Calculated properties

Crystal & Symmetry & Method & Volume [Å³ per atom] \\
\hline
AcO$_9$Ta$_3$ & Pnma, #62 & r2SCAN & 12.5 \\
BiFeO$_{15}$Pb$_4$Ti$_4$ & Cmm2, #35 & r2SCAN+U & 13.4 \\
C$_2$HfTa & P6$_3$/mmc, #194 & r2SCAN & 11.7 \\
AsKTe & R$\bar{3}$m, #166 & r2SCAN & 37.7 \\
Bi$_2$O$_4$Pt & Cmce, #64 & r2SCAN+D4 & 16.6 \\
C$_8$Si$_2$Ti$_9$ & P6$_3$/mmc, #194 & r2SCAN & 11.1 \\
BaDyAgSe3 & Cmcm & r2SCAN & 27.1 \\
Al$_4$Mn$_3$Si$_3$ & Im$\bar{3}$m, #229 & r2SCAN & 15.0 \\
As$_2$BeSi & Pmc2$_1$, #26 & r2SCAN & 18.9 \\
La4Pd2ThTe8 & P2 & r2SCAN+rVV10 & 31.2 \\
Hf8HgZn2C6Bi & P21/m & r2SCAN & 15.6 \\
Y2NiSi3 & P6/mmm & r2SCAN & 18.4 \\